Simulation summary

Q: What does DFT (r2SCAN) give for KRuF$_6$ (No. 148) (remark: doubtful)?
A: The electron effective mass m* is 8.53 m0.

Task: estimate the rVV10 result for GeSn$_2$S$_5$Se (No. 156).
Answer: electron effective mass m* 0.41 m0

Task: estimate the DFT (PBEsol) result for CaBeSbH (No. 156).
Answer: electron effective mass m* 0.52 m0

Q: What does HLE17 give for ordered Ga$_{0.4}$Al$_{0.6}$P$_{0.4}$As$_{0.6}$ (No. 160)?
A: The electron effective mass m* is 0.16 m0.

Task: estimate the DFT (PBEsol) result for MgGeN$_2$ (No. 122).
Answer: electron effective mass m* 0.23 m0

Task: estimate the rVV10 result for As$_4$SeS$_3$Cl$_4$ (No. 8) (remark: doubtful).
Answer: electron effective mass m* 0.56 m0

Q: What does DFT (r2SCAN) give for ordered Fr$_3$SeI$_{0.5}$Br$_{0.5}$ (No. 187)?
A: The electron effective mass m* is 0.31 m0.

Task: estimate the DFT (PBEsol) result for MgCd$_2$WN$_4$ (No. 121).
Answer: electron effective mass m* 0.53 m0

Task: estimate the HISS result for Ag2SnSSe2 (Cmc21).
Answer: electron effective mass m* 0.15 m0

Task: estimate the hybrid DFT (HSE06) result for CsClF$_6$ (No. 166).
Answer: electron effective mass m* 2.19 m0

Task: estimate the DFT (r2SCAN) result for NaSrP (No. 129).
Answer: electron effective mass m* 0.17 m0

Task: estimate the AM05 result for MgGa$_2$SiSb$_4$ (No. 121) (remark: doubtful: the gap is so narrow that the bands may be inverted).
Answer: electron effective mass m* 0.03 m0

Q: What does r2SCAN+D3(BJ)-ATM+SOC give for ordered MgS$_{0.2}$Se$_{0.8}$ (No. 160)?
A: The electron effective mass m* is 0.23 m0.

Q: What does r2SCAN+rVV10 give for BiSbSeTe2 (P2/m)?
A: The electron effective mass m* is 0.10 m0.

Q: What does OFR2 give for Pb$_2$HgS$_2$Se (No. 164)?
A: The electron effective mass m* is 0.21 m0.

Q: What does DFT (r2SCAN) give for Ca$_2$AsN$_3$ (No. 36)?
A: The electron effective mass m* is 0.92 m0.

Task: estimate the hybrid DFT (HSE06) result for Cu$_2$CdSnSSe$_3$ (No. 8).
Answer: electron effective mass m* 0.10 m0

Q: What does DFT (r2SCAN) give for ordered Ba$_{0.5}$Ca$_{0.5}$As (No. 187) (remark: doubtful: the gap is so narrow that the bands may be inverted)?
A: The electron effective mass m* is 0.23 m0.

Q: What does vdW-DF-cx give for Pb$_2$CdSnSe$_4$ (No. 160) (remark: doubtful: the gap is so narrow that the bands may be inverted)?
A: The electron effective mass m* is 0.13 m0.

Q: What does r2SCAN-L give for Ba$_2$Ca$_2$As$_2$O (No. 139)?
A: The electron effective mass m* is 0.24 m0.

Task: estimate the r2SCAN+D4 result for SrZnO$_2$ (No. 166).
Answer: electron effective mass m* 0.54 m0

Q: What does r2SCAN+rVV10 give for ordered W$_{0.5}$Mo$_{0.5}$Te$_{0.5}$SSe$_{0.5}$ (No. 6)?
A: The electron effective mass m* is 0.63 m0.

Q: What does MS1 give for In2H2I3Br (Fmm2)?
A: The electron effective mass m* is 0.32 m0.

Task: estimate the DFT (PBEsol) result for LiCuGa$_2$O$_4$ (No. 187).
Answer: electron effective mass m* 0.36 m0

Q: What does rVV10 give for SnHgSe$_2$ (No. 160) (remark: doubtful)?
A: The electron effective mass m* is 0.39 m0.

Task: estimate the DFT (r2SCAN) result for AgNa$_2$BiBr$_6$ (No. 146).
Answer: electron effective mass m* 0.77 m0

Task: estimate the vdW-DF3-opt2 result for GaAl$_6$As$_7$ (No. 160).
Answer: electron effective mass m* 0.10 m0

Q: What does DFT (PBEsol) give for ordered Sc$_{0.5}$Ga$_{0.5}$N (No. 166) (in the unit cell of ScInN$_2$)?
A: The electron effective mass m* is 0.31 m0.

Q: What does HISS give for SrYAgSe$_3$ (No. 63)?
A: The electron effective mass m* is 0.60 m0.

Task: estimate the hybrid DFT (HSE06) result for CsKLi$_2$ZrTe$_4$ (No. 3) (remark: doubtful).
Answer: electron effective mass m* 1.08 m0

Q: What does DFT (r2SCAN) give for Y$_2$VAsO$_8$ (No. 119)?
A: The electron effective mass m* is 2.16 m0.

Task: estimate the r2SCAN+SOC result for Li$_2$CaGeSe$_2$S$_2$ (No. 42).
Answer: electron effective mass m* 0.43 m0